First-principles data

When zincblende gallium arsenide in No. 216 (ε_[110] = +3%, uniaxial) is calculated with PBE, the energy relative to the unstrained cell is 6.169 meV/atom and the uniaxial stress, positive in tension is 2.796 GPa.
When ordered Ge0.25Si0.75 in No. 8 (+1% strain along the [100] axis, no transverse cell relaxation) is calculated with Tersoff (force field), the energy relative to the unstrained cell is 1.093 meV/atom and the uniaxial stress, positive in tension is 1.697 GPa.
When ordered AlSe0.5S0.5 in No. 156 (under biaxial strain of +1.6% in the (0001) plane) is calculated with LDA, the energy relative to the unstrained cell is 4.054 meV/atom and the mean in-plane stress, positive in tension is 1.936 GPa.
When ordered Si0.5Ge0.5 in No. 156 (+3.6% (0001) biaxial strain, out-of-plane dimension fixed) is calculated with Tersoff (force field), the energy relative to the unstrained cell is 34.69 meV/atom and the mean in-plane stress, positive in tension is 6.711 GPa.
When ordered W0.75Mo0.25 in No. 10 (ε_[100] = -0.75%, uniaxial) is calculated with EAM (force field), the energy relative to the unstrained cell is 1.083 meV/atom and the uniaxial stress, positive in tension is -2.946 GPa.
When Al4SbAs3 in P-43m (+2.25% biaxial strain in the (001) plane, other dimensions held) is calculated with GFN1-xTB (tight binding), the energy relative to the unstrained cell is 9.896 meV/atom and the mean in-plane stress, positive in tension is 2.829 GPa.
We ran PBEsol on GaSc3O6 in No. 146 (under biaxial strain of -0.5% in the (0001) plane) and found that its energy relative to the unstrained cell is 0.750 meV/atom and its mean in-plane stress, positive in tension is -1.897 GPa.
When YScAlN3 in No. 156 (+2.4% strain along the [1-100] axis, no transverse cell relaxation) is calculated with PET-OMAD-S (machine-learned potential), the energy relative to the unstrained cell is 6.977 meV/atom and the uniaxial stress, positive in tension is 8.065 GPa.
When Sn2Sb2Te5 in No. 160 (under biaxial strain of -1% in the (0001) plane) is calculated with rev-vdW-DF2, the energy relative to the unstrained cell is 1.275 meV/atom and the mean in-plane stress, positive in tension is -0.620 GPa.
We ran PBE on In3PAsBi in Pm (+1.6% biaxial strain in the (001) plane, other dimensions held) and found that its energy relative to the unstrained cell is 4.882 meV/atom and its mean in-plane stress, positive in tension is 1.502 GPa.
We ran PBE on ordered NaBiS1.5Se0.5 in No. 44 (ε_[010] = -1.2%, uniaxial) and found that its energy relative to the unstrained cell is 1.432 meV/atom and its uniaxial stress, positive in tension is -1.490 GPa.
We ran LDA on InGa3N4 in Cm (+1.5% biaxial strain in the (100) plane) and found that its energy relative to the unstrained cell is 5.848 meV/atom and its mean in-plane stress, positive in tension is 5.442 GPa.
When GeSi5C6 in No. 156 (under biaxial strain of -1.5% in the (0001) plane) is calculated with PBEsol, the energy relative to the unstrained cell is 9.002 meV/atom and the mean in-plane stress, positive in tension is -9.178 GPa.
We ran PBEsol on Ba3P6N8O6 in No. 147 (strained +3% in shear between [1-100] and [11-20]) and found that its energy relative to the unstrained cell is 2.744 meV/atom and its shear stress is 2.261 GPa.
We ran MACE-MPA-0 (machine-learned potential) on Ruddlesden–Popper Sr3Co2O5Cl2 (under biaxial strain of +2% in the (001) plane) and found that its energy relative to the unstrained cell is 5.163 meV/atom and its mean in-plane stress, positive in tension is 2.608 GPa.
We ran rev-vdW-DF2 on tetradymite-type Sb2SeTe2 in No. 166 (ε_[11-20] = +2.25%, uniaxial) and found that its energy relative to the unstrained cell is 2.630 meV/atom and its uniaxial stress, positive in tension is 1.208 GPa.
We ran PBE on ordered InP0.75As0.125Sb0.125 in No. 8 (strained +2.25% in shear between [001] and [010]) and found that its energy relative to the unstrained cell is 1.345 meV/atom and its shear stress is 0.685 GPa.
When γ′-Fe4C in Pm-3m (+3% uniaxial strain along [111], other dimensions held) is calculated with PBE (remark: doubtful), the energy relative to the unstrained cell is 6.871 meV/atom.
We ran PET-OMat-S (machine-learned potential) on tetragonal PbTiO3 in P4mm (-0.5% biaxial strain in the (110) plane) (remark: doubtful: it relaxed to a cell whose proportions differ from the given one's by over 8%) and found that its energy relative to the unstrained cell is 0.333 meV/atom and its mean in-plane stress, positive in tension is -0.763 GPa.
When InGaN2 in P3m1 (+1.5% shear strain between [11-20] and [1-100]) is calculated with PET-OMat-S (machine-learned potential), the energy relative to the unstrained cell is 0.720 meV/atom and the shear stress is 1.105 GPa.
We ran MACE-MPA-0 (machine-learned potential) on TiNi4As2 in No. 136 (ε_[110] = +1.5%, uniaxial) and found that its energy relative to the unstrained cell is 1.299 meV/atom and its uniaxial stress, positive in tension is 2.079 GPa.
We ran PBE on ordered Hf0.75Zr0.25SiS in No. 107 (+1.6% (100) biaxial strain, out-of-plane dimension fixed) (remark: doubtful) and found that its energy relative to the unstrained cell is 7.908 meV/atom.
When CdInAlO4 in No. 74 (under biaxial strain of +2.4% in the (001) plane) is calculated with PET-OMat-S (machine-learned potential), the energy relative to the unstrained cell is 6.473 meV/atom and the mean in-plane stress, positive in tension is 3.345 GPa.
We ran PBE on hexagonal WO3 in P6/mmm (+1% uniaxial strain along [11-20]) and found that its energy relative to the unstrained cell is 1.516 meV/atom and its uniaxial stress, positive in tension is 3.431 GPa.
When ordered Sb2S1.5Se1.5 in No. 11 (under biaxial strain of -0.5% in the (001) plane) is calculated with PET-MAD-S 1.6+D3(BJ) (machine-learned potential), the energy relative to the unstrained cell is 0.270 meV/atom and the mean in-plane stress, positive in tension is -0.332 GPa.
We ran PBE on ordered Cd0.5Zn0.5O in No. 160 (ε_[0001] = +1%, uniaxial) and found that its energy relative to the unstrained cell is 0.584 meV/atom and its uniaxial stress, positive in tension is 1.364 GPa.
We ran MACE-MPA-0 (machine-learned potential) on a sheet of Ga6Te3Se2S (ε_biax = +3% in plane) and found that its energy relative to the unstrained cell is 10.80 meV/atom and its mean in-plane stress, positive in tension is 1.412 N/m.
We ran MACE-MPA-0 (machine-learned potential) on K3CoF6 in Fm-3m (+4.5% biaxial strain in the (001) plane) and found that its energy relative to the unstrained cell is 10.79 meV/atom and its mean in-plane stress, positive in tension is 1.706 GPa.
We ran MACE-MPA-0 (machine-learned potential) on C (carbon) in No. 227 (under biaxial strain of -3% in the (001) plane) and found that its energy relative to the unstrained cell is 29.18 meV/atom and its mean in-plane stress, positive in tension is -28.88 GPa.
When Cu2Al2SbPCl2 in No. 5 (under biaxial strain of -1.6% in the (100) plane) is calculated with PBE, the energy relative to the unstrained cell is 3.463 meV/atom and the mean in-plane stress, positive in tension is -1.282 GPa.
When CdHgZnTe3 in No. 156 (-3.6% (0001) biaxial strain, out-of-plane dimension fixed) is calculated with PET-MAD-S 1.6 (machine-learned potential), the energy relative to the unstrained cell is 27.06 meV/atom and the mean in-plane stress, positive in tension is -3.944 GPa.
We ran MACE-MPA-0 (machine-learned potential) on ordered W0.5Mo0.5 in No. 65 (under biaxial strain of -1% in the (100) plane) and found that its energy relative to the unstrained cell is 6.119 meV/atom and its mean in-plane stress, positive in tension is -6.276 GPa.